{"compound": "CaMgGe", "space_group": "P-62m", "method": "HSE06 + SOC", "intrinsic σ/τ at 300 K [×10¹⁸ per Ω m s]": 0.0058, "intrinsic σ/τ at 600 K [×10¹⁸ per Ω m s]": 0.18, "intrinsic σ/τ at 900 K [×10¹⁸ per Ω m s]": 0.85}
{"compound": "BaSrMgSi2O7", "space_group": "P2_1", "method": "r2SCAN", "remark": "signs depend on the cell's orientation", "linear EO (Pockels) coefficient r43 [pm/V]": -0.50, "linear EO (Pockels) coefficient r32 [pm/V]": -0.34, "linear EO (Pockels) coefficient r63 [pm/V]": 0.30, "linear EO (Pockels) coefficient r52 [pm/V]": 0.28, "linear EO (Pockels) coefficient r41 [pm/V]": 0.17, "linear EO (Pockels) coefficient r22 [pm/V]": 0.12}
{"compound": "C15 NbCr2", "space_group": "Fd-3m", "method": "r2SCAN", "rms atomic displacement of niobium per Cartesian direction at 298 K [Å]": 0.065, "rms atomic displacement of chromium per Cartesian direction at 298 K [Å]": 0.065}
{"compound": "Sr6GeO8", "space_group": "Fm-3m", "method": "r2SCAN", "mean force-constant self-term for Sr [N/m]": 130, "mean force-constant self-term for Ge [N/m]": 258, "mean force-constant self-term for O [N/m]": 121}